Simulation summary

| Crystal | System | Functional | Remark | Result |
|---|---|---|---|---|
| the aqueous cleavage of the Si-Si bond of SiH(SiH3)F-SiH3 (a cluster model of silicon) by water (helped by H3PO4) | 3 further explicit waters, etchant at 1 mol/L, associative path | ωB97M-V/C-PCM//B3LYP-D4 | this method missed its lab check; in ωB97M-V/SMD it lies below a neighboring minimum, so is no barrier from that side | Gibbs energy of the third transition state relative to the separated reactants (3 H transfers, 25 °C) 108.3 kJ/mol |
| amorphous ternary oxide containing indium and zinc in a mole ratio of 1 to 1 | In atom (bonded to 6 O at 2.12 to 2.30 Å), non-defective cell, melt-quench realization 6 | HSE06 on r2SCAN geometries | such values missed their lab check, which had only other elements; a learned potential made the glass | quadrupole coupling C_Q of ¹¹⁵In -173 MHz |